Calculated properties

amorphous InGaZnO_x (In/Ga/Zn molar ratio 1/3/6), O atom (bonded to 1 In, 1 Ga and 1 Zn; 2.49 Å from the defect) at interstitial H (charge -1; as H on metal; nearest metals Zn at 1.6 Å, Zn at 1.8 Å, Ga at 2.5 Å, Zn at 3.1 Å and In at 3.2 Å); DFT-r2SCAN (remark: such values missed their lab check; a learned potential made the glass; usually not the lowest form at this charge); ¹⁷O C_Q 5.81 MHz; η_Q 0.80
fluorinated β-Ga2O3(010), with 11.6 F per nm², ligand transfer F* + CH3COCl → Cl* + CH3COF, which hands Cl to a top Ga atom (originally bonded to 3 F and 2 O), 1.37 nm² cell; r2SCAN+rVV10 (remark: the saddle covers only part of the step; the surface is metastable, as it has a lower form); ZPE correction to the activation energy from the adsorbed state -0.04 eV; ZPE(TS) − ZPE(separated reactants) 0.01 eV